First-principles data

Compound, Space group, System, Theory, Frequency at 50% cumulative lattice thermal conductivity for 100 nm grains [1/cm], Frequency at 90% cumulative lattice thermal conductivity for 100 nm grains [1/cm]
GaBeCuSe3, Cm, T = 600 K, r2SCAN meta-GGA, 55, 125
AlPt2Ti2Sb, I-42d, T = 300 K, r2SCAN meta-GGA, 67, 131
Ca4Sb2Te, I-42d, at 300 K, r²SCAN+rVV10, 48, 138
Sc2Ba3O6, I4/mmm, T = 600 K, r2SCAN meta-GGA, 75, 349
AlBa3S4Cl, Pnma, T = 300 K, r²SCAN+rVV10, 37, 113
CaSn2O5, P-1, at 600 K, r2SCAN meta-GGA, 86, 351
Sr4NF5, Immm, T = 300 K, r2SCAN meta-GGA, 75, 199
Cd2SeS, P3m1, at 300 K, r²SCAN+rVV10, 41, 103